Computed values

EuClF (space group #129)
functional: PBE0
Eg^PBE0: 3.87 eV

RbHgF₃ (space group #123)
functional: r²SCAN
formation energy per atom: -2.2 eV per atom

CaThF₆ (space group #67)
functional: r²SCAN
cell volume per atom: 15 Å³ per atom

monoclinic LiBO₂
functional: r2SCAN+rVV10
formation energy per atom: -2.6 eV per atom
observed: formation enthalpy -1032.2 kJ/mol (298.15 K)

MnCoZnAs (space group #141)
functional: r²SCAN
magnetic moment per atom: 0.0 μB/atom

AgBa2IO6 (space group Fm-3m)
functional: PBE
magnetic moment per atom: 0.0 μB/atom

BaCdGeS₄ (space group #82)
functional: r²SCAN
magnetic moment per atom: 0.0 μB/atom

Sm₅Mg₁₂Ru₄Cd₃ (space group #65)
functional: r²SCAN
remark: 4f moments left out
magnetic moment per atom: 0.0 μB/atom

KBaRuO₄ (space group #12)
functional: r²SCAN
cell volume per atom: 15 Å³ per atom

LiV₂CrH₆ (space group #12), without spin polarization
functional: r²SCAN
density: 4.10 g cm⁻³
cohesive energy (E_coh): 2.94 eV per atom
DOS at the Fermi level: 0.507 per eV per atom

B4 ZnO
functional: HSE06
formation energy per atom: -1.5 eV per atom
observed: formation enthalpy -1.805 eV/atom (zincite, 298 K)

MnP2 (space group Pnnm), double counting: fixed, kelvin: 600
functional: PBEsol+DMFT at 600 K with a fixed double counting
percentage of magnetic-ion-derived states at the poorer edge of the DMFT gap Eg, reported as 0 if Eg is zero or set by a wide band: 0.0 %

Ta₂SeI₆ (space group #2)
functional: r2SCAN+rVV10
magnetic moment per atom: 0.0 μB/atom

SrBiS₂F (space group #129)
functional: r2SCAN+rVV10
formation energy per atom: -2.0 eV per atom

K₂PbO₂F₂ (space group #139)
functional: r2SCAN+rVV10
magnetic moment per atom: 0.0 μB/atom

cubic perovskite LiSrH₃
functional: r²SCAN
density: 2.96 g cm⁻³
energy relative to competing phases: -23 meV per atom
cohesive energy (E_coh): 2.68 eV per atom
observed: density 2.877 g/cm³ (perovskite, X-ray powder diffraction)

Cs₂Cu₂SnSe₄ (space group #21)
functional: HSE06
formation energy per atom: -0.8 eV per atom

RaBa₃Nb₂O₉ (space group #150)
functional: PBEsol
density: 6.41 g cm⁻³

CaAlBO4 (space group Pnma)
functional: r²SCAN
density: 3.32 g cm⁻³
energy relative to competing phases: 43 meV per atom
cohesive energy (E_coh): 6.43 eV per atom

elpasolite K₂NaInF₆
functional: PBE
magnetic moment per atom: 0.0 μB/atom

W₃Re₃Os₂Al₈ (space group #99)
functional: r²SCAN
computed energy band gap: 0.0 eV

CuMnO3 (space group P-1)
functional: r2SCAN+rVV10
largest atom-resolved magnetic moment: 2.42 Bohr magnetons
saturation magnetic polarisation Js: 0.49 T
energy of the lowest non-ferromagnetic order relative to the ferromagnetic state: 15.7 meV per magnetic atom

Cs2RbAs7 (space group P1)
functional: HSE06
computed energy band gap: 1.8 eV

KAgC₂ (space group #123)
functional: HSE06
computed energy band gap: 3.3 eV